At the TM level, monoclinic Cs2HfCl4Br2 [C2/m, no. 12] shows a me* of 2.12 mₑ.
At the HISS level, a two-dimensional (2D) nanosheet of orthorhombic NaH3O2 [Pbca, no. 61] (1 monolayer) shows a me* of 0.79 mₑ.
At the GGA-PBEsol level, monoclinic Ge3SSeTe [Cm, no. 8] (remark: doubtful: the gap is so narrow that the bands may be inverted) shows a me* of 0.18 mₑ.
According to r²SCAN, trigonal SrMn2F6 [P-31m, no. 162] has a me* of 0.54 mₑ.
At the DFT-LDA level, a two-dimensional (2D) nanosheet of monoclinic AgCrO3F [C2/m, no. 12] (2 ML) shows a me* of 3.43 mₑ.
At the DFT-LDA level, a sheet of CaS2C2O6F6 [R-3] (1 layer) shows a me* of 0.73 mₑ.
At the DFT-LDA level, a sheet of ZrBrCl [P21/m] (1 layer) (remark: doubtful) shows a me* of 0.55 mₑ.
According to r²SCAN, orthorhombic Ba2Sr2O3 [Cmm2, no. 35] (remark: doubtful) has a me* of 0.35 mₑ.